With HSE06 on r²SCAN geometries, we obtain for an extra Ir atom in amorphous CaMgSi2O6 (charge 0, mean over cells' lowest sites) (remark: not checked against measurements; a learned potential made the glass) a solution energy relative to a free Ir atom of -2.62 eV. Calculations on diffusion of Ni along the (10-12)[1-210] symmetric tilt GB in hcp Ru with DFT-r2SCAN (remark: this method missed its lab check) yield a relative energy of substitutional Ni, referenced to the most stable Ni state there of 0.00 eV, a relative stability of the Ni_Ru–V_Ru pair (energy above the most stable Ni state there) of 1.40 eV and a relative energy of the Ni interstitial or interstitialcy, referenced to the most stable Ni state there of 3.16 eV. With rev-vdW-DF2, we obtain for an adlayer of dmap on Al/Cu-terminated θ-CuAl2(101) (1.88 nm² cell, dmap: 1-dimethylamino-2-propoxide) (remark: not checked against measurements; the surface itself rearranges; a forced packing, past saturation) an adlayer formation energy per adsorbate at 4.8 nm⁻², from CH4(g), H2O(g), NH3(g) and H2(g) of 3.62 eV. With DFT-HSE06, we obtain for Ga on Al's site next to Mg on Al's site in α-Al2O3 [R-3c] (charge +1, spin 1, about C1 symmetry, nucleus: O with 3 Al at 1.88 to 2.06 Å and 1 Mg at 2.34 Å, with the most spin) an oxygen-17 hyperfine interaction tensor eigenvalue closest to zero of 32.3 MHz, a ¹⁷O HFC principal value A_ii (second largest in magnitude) of 32.4 MHz, a ¹⁷O principal hyperfine coupling constant (largest in magnitude) of -139 MHz and an A_iso^core(¹⁷O) of 47.9 MHz.